{"compound": "Na2TaNbS6", "space_group": "R3, rhombohedral", "method": "DFT (PBE)", "conduction-band effective mass [mₑ]": 0.51}
{"compound": "Cd3HgZn2Se6", "space_group": "Cm", "system": "on the lattice of Cd3HgZn2S6", "method": "DFT (PBE)", "conduction-band effective mass [mₑ]": 0.07}
{"compound": "CdZnSc4O8", "space_group": "F-43m, cubic", "method": "DFT (r2SCAN)", "conduction-band effective mass [mₑ]": 0.41}
{"compound": "GaAlO3", "space_group": "Cm, monoclinic", "system": "+1% biaxial strain in the (001) plane", "method": "DFT (PBE)", "conduction-band effective mass [mₑ]": 0.30}
{"compound": "ordered Li0.8Na0.2F", "space_group": "I4/mmm, tetragonal", "system": "+1.12% shear strain between [001] and [100]", "method": "DFT (PBEsol)", "conduction-band effective mass [mₑ]": 0.83}
{"compound": "Ge4N4SO", "space_group": "Cm, monoclinic", "method": "SCAN", "conduction-band effective mass [mₑ]": 0.28}
{"compound": "BaSrTi2O6", "space_group": "P4/mmm", "system": "+1.2% biaxial strain in the (100) plane", "method": "revPBE", "conduction-band effective mass [mₑ]": 0.62}
{"compound": "ordered Cd0.5Zn0.5Se", "space_group": "P3m1, trigonal", "method": "DFT (r2SCAN)", "conduction-band effective mass [mₑ]": 0.11}
{"compound": "Tl2PbSnIBr5", "space_group": "Pmmm", "method": "optB86b-vdW", "conduction-band effective mass [mₑ]": 0.13}
{"compound": "ordered Sn0.25Si0.75C", "space_group": "P-43m, cubic", "system": "-1.6% uniaxial strain along [111]", "method": "DFT (PBEsol)", "conduction-band effective mass [mₑ]": 0.51}
{"compound": "CsTlIF2", "space_group": "Imm2, orthorhombic", "method": "DFT (PBEsol)", "remark": "doubtful", "conduction-band effective mass [mₑ]": 0.76}
{"compound": "In2GeSiO7", "space_group": "C2/m, monoclinic", "system": "C2/m order with 100% unlike pairs", "method": "DFT (PBE)", "conduction-band effective mass [mₑ]": 0.29}
{"compound": "Mo2STe3", "space_group": "P3m1", "method": "rev-vdW-DF2", "remark": "doubtful: the gap is so narrow that the bands may be inverted", "conduction-band effective mass [mₑ]": 0.83}
{"compound": "lutetium tantalate", "space_group": "I4_1/amd, tetragonal", "method": "DFT (PBEsol)", "conduction-band effective mass [mₑ]": 0.54}
{"compound": "tetragonal BiOBr", "space_group": "P4/nmm", "system": "+1.5% uniaxial strain along [100], other dimensions held", "method": "rev-vdW-DF2", "conduction-band effective mass [mₑ]": 0.39}
{"compound": "ordered Ga0.5Al0.5As", "space_group": "Cm, monoclinic", "system": "+0.8% uniaxial strain along [100]", "method": "DFT (LDA)", "conduction-band effective mass [mₑ]": 0.06}
{"compound": "TiSi3O8", "space_group": "C2/m", "system": "on the lattice of GeSi3O8", "method": "revTPSS", "conduction-band effective mass [mₑ]": 2.23}
{"compound": "HfSnSi2O8", "space_group": "I-4m2, tetragonal", "method": "DFT (PBEsol)", "conduction-band effective mass [mₑ]": 0.41}
{"compound": "SrC2N2S2", "space_group": "C2/c", "method": "GLLB-SC", "remark": "doubtful", "conduction-band effective mass [mₑ]": 1.98}
{"compound": "BaHfSi3O9", "space_group": "P-6c2, hexagonal", "system": "+1.6% biaxial strain in the (0001) plane", "method": "mBJ", "remark": "doubtful", "conduction-band effective mass [mₑ]": 2.45}
{"compound": "PtPdSe2S2", "space_group": "P2_1/c, monoclinic", "method": "DFT (LDA)", "remark": "doubtful: the k-points may have missed a band edge, or a crossing of bands", "conduction-band effective mass [mₑ]": 0.61}
{"compound": "silica", "space_group": "Pccn, orthorhombic", "system": "+1% biaxial strain in the (100) plane", "experimental value": "SiO2 (amorphous): electron mass = 0.5 m_e (film, tunnelling effective mass, thermally grown thin oxide, Fowler-Nordheim tunnelling)", "method": "optB88-vdW", "conduction-band effective mass [mₑ]": 0.54}
{"compound": "Cs2Ge2Cl3Br3", "space_group": "P4mm, tetragonal", "method": "DFT (PBE)", "conduction-band effective mass [mₑ]": 0.13}
{"compound": "ordered Mg0.5Zn0.5O", "space_group": "Cm, monoclinic", "method": "DFT (PBEsol)", "conduction-band effective mass [mₑ]": 0.26}
{"compound": "8H-silicon carbide", "space_group": "P6_3mc, hexagonal", "system": "+0.8% biaxial strain in the (0001) plane", "experimental value": "unstrained SiC (phase not stated): electron mass = 0.6 m_e (mean value)", "method": "DFT (PBE)", "conduction-band effective mass [mₑ]": 0.39}
{"compound": "ordered CdS0.5Se0.5", "space_group": "R3m, rhombohedral", "system": "+1.5% biaxial strain in the (0001) plane, other dimensions held", "method": "WC", "conduction-band effective mass [mₑ]": 0.07}
{"compound": "YSc2GaN4", "space_group": "Cm, monoclinic", "system": "on the lattice of YSc2InN4", "method": "DFT (PBE)", "remark": "doubtful", "conduction-band effective mass [mₑ]": 0.36}
{"compound": "ordered W0.75Mo0.25S2", "space_group": "Pmm2, orthorhombic", "system": "+1.6% biaxial strain in the (010) plane, other dimensions held", "method": "PBE+D3(BJ)", "remark": "doubtful", "conduction-band effective mass [mₑ]": 0.56}
{"compound": "ordered Hf0.75Ti0.25S2", "space_group": "P2/m, monoclinic", "system": "+1.5% biaxial strain in the (001) plane", "method": "GLLB-SC", "remark": "doubtful", "conduction-band effective mass [mₑ]": 0.83}
{"compound": "ordered Mg0.5Zn0.5Se", "space_group": "P3m1, trigonal", "method": "DFT (LDA)", "conduction-band effective mass [mₑ]": 0.13}
{"compound": "zirconium germanate", "space_group": "I-4m2, tetragonal", "method": "DFT (PBEsol)", "conduction-band effective mass [mₑ]": 0.59}
{"compound": "LiBiTi2O6", "space_group": "R3, rhombohedral", "system": "-2% biaxial strain in the (0001) plane", "method": "DFT (PBEsol)", "remark": "doubtful", "conduction-band effective mass [mₑ]": 1.62}